Computed values

crystal  space group  case  method  remark  result
Cd2Zn3S3Se2  R3m  -1.5% uniaxial strain along [0001]  r2SCAN meta-GGA  -  energy relative to the unstrained cell 1.637 meV/atom; uniaxial stress, positive in tension -1.383 GPa
BaSr3F8  R-3m  -0.5% biaxial strain in the (0001) plane  DFT (PBEsol)  -  volume 16.8 Å³/atom
Si2C3  I-4m2  -1.2% uniaxial strain along [001]  DFT (PBEsol)  -  computed band gap 1.10 eV
Al3 Si1 Ti4  Cmmm  -  optB88-vdW  doubtful: it includes the strain energy of another functional's geometry  energy of formation -0.45 eV/atom
4H-BaSrMn2O6  -  (0001) plane strained biaxially by +3%  HSEsol  not the ground state  net moment 0.60 μB/atom
FeGeSi  Ima2  -  DFT (PBE)  -  net moment 0.34 μB/atom
C1 N5 Nb1 Ta4 W1  Pm  uniaxial [010] strain of +0.75%  BLYP  -  computed band gap 0.00 eV
Ge3Si13  Pm  +0.75% biaxial strain in the (001) plane  GFN1-xTB (tight binding)  -  hole mass (harmonic mean over directions) 0.288 m_e
Bi1 Sb1 Se1 Te2  Cm  -  PET-OMat-S (machine-learned potential)  -  energy of formation -0.22 eV/atom
cotunnite-type lead(II) fluoride  -  -  r2SCAN meta-GGA  -  hole mass (harmonic mean over directions) 1.766 m_e
Ge1 Si1  Imm2  -  r2SCAN meta-GGA  -  volume 21.4 Å³/atom
C1 Hf2 N4 Zr3  I4mm  -  PET-OMat-S (machine-learned potential)  -  volume 12.1 Å³/atom
Al3 As5 Ga2  R3m  -  r2SCAN+D3(BJ)  -  computed band gap 1.56 eV
Ga3Al2AsSb4  Imm2  +6.75% shear strain between [100] and [001]  DFT (PBEsol)  doubtful: the gap is so narrow that the bands may be crossed or inverted  computed smallest direct gap 0.213 eV
Cr2 Ge1 S6 Si1  R3  -  DFT-LDA  not the ground state  largest spin moment on one atom 3.134 μB
Ge1 I6 Sr1 Tl2  P4/mmm  under 1.5 GPa  DFT (PBEsol)  -  computed band gap 1.06 eV